{"formula": "Ga4AlP5", "sg": "#160", "xc": "DFT (LDA)", "electron effective mass m* [m₀]": 0.39}
{"formula": "Sn3S2Se4", "case": "sheet", "xc": "DFT-PBE", "remark": "doubtful", "electron effective mass m* [m₀]": 0.35}
{"formula": "Ga3P3H2", "sg": "#160", "xc": "DFT (LDA)", "electron effective mass m* [m₀]": 0.20}
{"formula": "Cs2SnCl2I4", "sg": "#139", "xc": "DFT-PBEsol", "electron effective mass m* [m₀]": 0.29}
{"formula": "SnGeSi4O12", "sg": "C222", "xc": "DFT-PBE", "electron effective mass m* [m₀]": 0.80}
{"formula": "Ge2SSe", "sg": "#26", "case": "free-standing 2D crystal, thickness 1 layer", "xc": "DFT-PBEsol", "electron effective mass m* [m₀]": 0.27}
{"formula": "Ba4S3O", "sg": "#221", "xc": "DFT-PBE", "electron effective mass m* [m₀]": 0.45}
{"formula": "MgZn2O3", "sg": "#36", "xc": "PBEsol+U", "electron effective mass m* [m₀]": 0.25}
{"formula": "In2GaB2AlAs6", "sg": "Cm", "xc": "DFT-r2SCAN", "electron effective mass m* [m₀]": 0.31}
{"formula": "SnGe2SiO8", "sg": "#6", "xc": "DFT-PBEsol", "electron effective mass m* [m₀]": 0.25}
{"formula": "germanium phosphide", "sg": "#12", "case": "free-standing 2D crystal, thickness of 2 layers", "xc": "DFT (LDA)", "electron effective mass m* [m₀]": 0.30}
{"formula": "In3Se2S", "sg": "Cm", "xc": "optB88-vdW", "electron effective mass m* [m₀]": 0.08}